Simulation summary

With DFT-PBE, we obtain for the (110) surface of fcc Ti (4.3 Å film) a density of states N(E) averaged over approximately E_F ± 0.2 eV of 1.377 states/eV per atom. With DFT-PBE, we obtain for the (001) surface of TiGeSi [C2/c] (4.4 Å film) a density of states N(E) averaged over approximately E_F ± 0.2 eV of 0.759 states/eV per atom. With rVV10+SOC, we obtain for trigonal PtSe₂Te₂Ti [P3m1] a density of states N(E) averaged over approximately E_F ± 0.2 eV of 0.398 states/eV per atom. Calculations on rhombohedral Mo₂N [R3̄m] with DFT-PBE yield a density of states N(E) averaged over approximately E_F ± 0.2 eV of 0.585 states/eV per atom and a mean Fermi speed of 3.969 10⁵ m/s. With DFT-PBE, we obtain for the (100) surface of B19 IrMo [Pmma] (11.1 Å film) a density of states N(E) averaged over approximately E_F ± 0.2 eV of 0.865 states/eV per atom. With DFT-PBE, we obtain for tetragonal Fe₂Ge₂La [I4/mmm] a density of states N(E) averaged over approximately E_F ± 0.2 eV of 0.852 states/eV per atom. With DFT-PBE, we obtain for tetragonal CeCo₂Si₂ [I4/mmm] (remark: doubtful) a density of states N(E) averaged over approximately E_F ± 0.2 eV of 1.177 states/eV per atom. Calculations on the (0001) surface of dhcp Al [P63/mmc] (16.2 Å film) with DFT-PBE yield a density of states N(E) averaged over approximately E_F ± 0.2 eV of 0.472 states/eV per atom.